First-principles data

| crystal | symmetry | case | functional | remark | specific surface energy [J/m^2] |
|---|---|---|---|---|---|
| CuAl2 | Cmmm | (010) surface, 5.8 Å film | GGA-PBEsol | - | 1.3 |
| Si2Ti(010) surface | No. 71 | film 11.9 angstroms in thickness | GGA-PBE | - | 1.8 |
| orthorhombic NiGe | Pnma | (100) surface, 5.3 Å film | GGA-PBE | doubtful: it includes the strain energy of another functional's geometry | 1.5 |
| BiBrHgZn(11-20) surface | No. 156 | film 4.7 angstroms in thickness | GGA-PBE | - | 0.0 |
| InGaPSb | R3m | (11-20) surface, 8.6 Å film | MACE-MPA-0 (machine-learned potential) | - | 0.3 |
| GaAl4As5 | Cm | (010) surface, 8.0 Å film | optB88-vdW | doubtful: it includes the strain energy of another functional's geometry | 0.8 |
| AgIn(11-20) surface | No. 187 | film 6.5 angstroms in thickness | PET-OMat-S (machine-learned potential) | - | 0.4 |
| TiNb2MoN4 | P-6m2 | (11-20) surface, 5.8 Å film | GGA-PBE | - | 2.3 |
| AuPtTi2(110) surface | No. 123 | film 4.0 angstroms in thickness | PET-OMat-S (machine-learned potential) | - | 1.7 |
| Cd3SSe2(010) surface | No. 36 | film 7.4 angstroms in thickness | r²SCAN | - | 0.3 |
| TiPtSi2 | Pmn21 | (010) surface, 10.9 Å film | PET-OMat-S (machine-learned potential) | - | 1.5 |
| S2SeZn3(010) surface | No. 9 | film 11.4 angstroms in thickness | PET-OMat-S (machine-learned potential) | - | 0.3 |
| AlAs2Ga2Sb(010) surface | No. 44 | film 6.2 angstroms in thickness | LAK | doubtful: it includes the strain energy of another functional's geometry | 0.7 |
| Bi2Ca(001) surface | No. 63 | film 6.8 angstroms in thickness | r²SCAN+D3(BJ) | doubtful: it includes the strain energy of another functional's geometry | 0.8 |
| Fe2PdPt(100) surface | No. 139 | film 5.7 angstroms in thickness | r²SCAN+rVV10 | doubtful: it includes the strain energy of another functional's geometry | 2.4 |
| Sr2TiSnO6 | I4/m | (100) surface, 8.4 Å film | GGA-PBE | doubtful: it includes the strain energy of another functional's geometry | 1.0 |